DFT results

Compound & Symmetry & System & Functional & Remark & Result \\
\hline
BaCuO2 & P3121 & neutral Cu vacancy, 36-atom cell & HSE06 & - & density of states within about 0.4 eV of the Fermi energy 0.252 states/eV per atom \\
Fe5GaP & P4/mmm & neutral Fe-on-P antisite, 28-atom cell & OFR2 & - & density of states within about 0.4 eV of the Fermi energy 0.592 states/eV per atom; near-E$_{F}$ spin polarization -39.84 %; net spin magnetic moment per cell 45.83 μ_B; largest atomic spin magnetic moment 2.421 μ_B \\
Zn$_{2}$Cu$_{9}$Zr & C2/m, no. 12 & - & HSE06 & - & density of states within about 0.4 eV of the Fermi energy 0.387 states/eV per atom \\
LaAl2Si2 & P-3m1 & neutral Al-on-Si antisite, 45-atom cell & HSE06 & - & density of states within about 0.4 eV of the Fermi energy 0.280 states/eV per atom \\
Ga$_{3}$Mg & I4/mmm, no. 139 & neutral vacancy on the Ga sublattice (site 1 of 2), 36-atom cell & r2SCAN+SOC & - & density of states within about 0.4 eV of the Fermi energy 0.358 states/eV per atom \\
TiIrZn2 & F-43m & Nb substituting for Ti, 1 in 8 & HISS & - & density of states within about 0.4 eV of the Fermi energy 0.495 states/eV per atom \\
MnSc$_{2}$Mg & P4/mmm, no. 123 & neutral vacancy on the Mg sublattice, 32-atom cell & PBEsol & - & density of states within about 0.4 eV of the Fermi energy 1.008 states/eV per atom; near-E$_{F}$ spin polarization -40.87 %; net spin magnetic moment per cell 6.696 μ_B; largest atomic spin magnetic moment 1.277 μ_B \\
Ni$_{3}$NbCa$_{2}$As$_{4}$ & C222, no. 21 & Pb-for-As substitution (site 3 of 3), 1 in 12 & PBEsol & - & density of states within about 0.4 eV of the Fermi energy 0.491 states/eV per atom \\
Nb$_{2}$PdS$_{6}$ & C2/m, no. 12 & neutral H at an interstitial site, 27-atom cell & r2SCAN+rVV10 & - & density of states within about 0.4 eV of the Fermi energy 0.168 states/eV per atom \\
GaCu$_{2}$Hf$_{2}$ & P4/mbm, no. 127 & - & r²SCAN & - & density of states within about 0.4 eV of the Fermi energy 0.540 states/eV per atom \\
ordered Hf$_{0.2}$Zr$_{0.8}$Co & P4/mmm, no. 123 & Y-for-Zr substitution (site 1 of 2), 1 in 16 & PBEsol & - & density of states within about 0.4 eV of the Fermi energy 0.993 states/eV per atom \\
CoNbGe & Pnma, no. 62 & - & PBEsol & - & density of states within about 0.4 eV of the Fermi energy 0.607 states/eV per atom \\
InY$_{3}$O & P6$_{3}$/mmc, no. 194 & La-for-Y substitution, 5.56% La & LDA & - & density of states within about 0.4 eV of the Fermi energy 0.830 states/eV per atom \\
B2 CuPd & - & - & r2SCAN+SOC & - & density of states within about 0.4 eV of the Fermi energy 1.036 states/eV per atom \\
ordered Sn$_{0.6}$Si$_{0.4}$ & Imma, no. 74 & neutral vacancy on the Si sublattice (site 1 of 2), 30-atom cell & PBEsol & doubtful: a label or description may not fit the structure that was computed & density of states within about 0.4 eV of the Fermi energy 0.261 states/eV per atom \\
Cr & Pm-3n & Y substituting for Cr (12-fold site), 1 in 32 & LDA & - & density of states within about 0.4 eV of the Fermi energy 0.998 states/eV per atom \\